NbTaHfC3 [#164] by LDA => formation energy -0.81 eV/atom
Na2ZnSiS2Se2 [Fmm2], +2.4% biaxial strain in the (010) plane, other dimensions held by HSE06 => theoretical band gap 2.04 eV